First-principles data

Q: What does DFT-r2SCAN give for tetragonal LiTa12O12 (P4/mmm)?
A: The ρ_calc is 13.03 g/cc, the E_compound − E_competing phases is 107 meV/atom, the cohesive energy Ec is 7.32 eV atom⁻¹ and the density of states at the Fermi level is 0.30 per eV per atom.

Q: What does r²SCAN+U give for rhombohedral ZnCoO2 (R3m)?
A: The ρ_calc is 5.47 g/cc.

Experimentally, SrCO3 (strontianite, Pnma) has a density of 3.72 g/cm³.
Task: estimate the DFT-r2SCAN result for hexagonal SrCO3 (P62).
Answer: ρ_calc 2.48 g/cc, E_compound − E_competing phases 217 meV/atom and cohesive energy Ec 5.83 eV atom⁻¹

Task: estimate the r²SCAN+rVV10 result for triclinic B5AsN4 (P1).
Answer: ρ_calc 3.17 g/cc, E_compound − E_competing phases 69 meV/atom and cohesive energy Ec 6.46 eV atom⁻¹